r²SCAN+rVV10 run on AlBN2 [No. 6], +2.4% (100) biaxial strain finished: maximum distance from B to its first-shell neighbors = 1.366 Å, strain along the (100) plane normal = -1.179 %